r2SCAN+rVV10 gives yttrium-doped ZrO2 in the polar Pca2_1 phase, Y on 6.25% of cation sites with compensating V_O on 1.56% of O sites (cell and ions relaxed to zero stress, single Zr30Y2O63 SQS cell, single-domain state, 1 along the long axis, 3 along P measured from the fluorite phase) (remark: not checked against measurements) a stiffness tensor element c11 of 357 GPa, a stiffness tensor element c22 of 374 GPa, a stiffness tensor element c33 of 369 GPa, a stiffness tensor element c23 of 125 GPa, a stiffness tensor element c13 of 112 GPa and a stiffness tensor element c12 of 145 GPa.
collision-limit rate theory on PBE0-D3(BJ)//ωB97X-D3(BJ) predicts that the vapor-phase conversion of Co(CO)3 into CoH(SiH3)(CO)3 via SiH4 oxidative addition (remark: the same calculation in ωB97M-V missed its lab check on rates; no saddle was found, and the real rate may be far lower; one step's saddle wasn't found in DFT; may be far slower at low pressure; the bond is only partly broken in the product) has a base-10 logarithm of an upper limit to the limiting high-pressure rate constant k∞ in cm³ molecule⁻¹ s⁻¹ at 100 °C of -9.4, a base-10 logarithm of an upper limit to the limiting high-pressure rate constant k∞ in cm³ molecule⁻¹ s⁻¹ at 200 °C of -9.3, a base-10 logarithm of an upper limit to the limiting high-pressure rate constant k∞ in cm³ molecule⁻¹ s⁻¹ at 300 °C of -9.3 and a base-10 logarithm of an upper limit to the limiting high-pressure rate constant k∞ in cm³ molecule⁻¹ s⁻¹ at 400 °C of -9.3.
DFT-LDA predicts that a cell of 16 MgO formula units in the NaCl structure with 2 Be substituting for Mg (one quasi-random cell, (001) film clamped to the lattice of VN, space group P1, pseudocubic axes a ≤ b, single domain at 0 K and fixed strain) (remark: the same calculation in r2SCAN+rVV10 missed its lab check; r2SCAN+rVV10 misses the rise in permittivity seen in real (Be,Mg)O films) has a directionally averaged static relative permittivity εr of 10.4, an out-of-plane static dielectric constant of 11.7, a total (electronic + ionic) dielectric constant along a of 8.84, a static dielectric tensor component εbb of 10.7 and a zero-frequency relative permittivity for E ∥ c of 11.7.
HSE06 on r2SCAN+rVV10 geometries gives AbA/CaC/AcA/CbC-stacked 4-layer WSe2 (stacking sequence read from the bottom up, capital letters denote anions) (remark: not checked against measurements) an avg. ESP at layer 2 atoms minus avg. ESP at layer 1 atoms (bottom-up numbering) of 51.4 mV, an avg. ESP at layer 3 atoms minus avg. ESP at layer 2 atoms (bottom-up numbering) of 0.0 mV and an avg. ESP at layer 4 atoms minus avg. ESP at layer 3 atoms (bottom-up numbering) of -51.4 mV.
rev-vdW-DF2 gives an ordered monolayer of the alcohol C10H5F17O (R-OH → RO* + H*, R = 1H,1H,2H,2H-perfluorodecyl, H* on a surface anion) on bare monoclinic WO3(001) (1.84 molecules per nm², 1 per cell) (remark: this kind of calculation missed its lab check; such tilts were far too large; protons moved, so the layer isn't quite the equation's product) a chain tilt with respect to the substrate normal of 63 °.
rev-vdW-DF2 on r2SCAN+rVV10 geometries predicts that one H2 molecule in a-Nb2O5 (one amorphous cell, at its Nb6O6 ring bottleneck, nearest atom 1.95 Å from the center in the gas-free matrix, minimum penetrant–matrix distance H–O 1.93 Å) (remark: not checked against measurements; a learned potential made the glass) has an energy barrier for permeation from the gas phase to the highest saddle point on the most favourable path through the glass of 0.77 eV and a migration barrier from the lowest-energy site to the highest saddle point on the most favorable path through the glass of 0.87 eV.
LAK on r2SCAN geometries predicts that an O atom (bonded to 3 Ga at 1.88 to 1.98 Å) in amorphous indium-gallium oxide (1:1 In:Ga) (non-defective cell, melt-quench realization 2) (remark: such values missed their lab check; a learned potential made the glass) has a nuclear quadrupole coupling constant C_Q of ¹⁷O of 5.20 MHz.
BEEF-vdW on rescaled rev-vdW-DF2 geometries predicts that I in place of one Pd atom in the top plane of the Pd(111) surface (I relaxes off the site) (remark: the same calculation in rev-vdW-DF2 missed its lab check on pure metals) has a substitution energy ΔE_sub (I source: HI gas minus 0.5 H2, Pd sink: solid Pd) of -1.24 eV and an impurity segregation energy, E(this site) − E(same site type 4.5 Å deep) of -1.53 eV.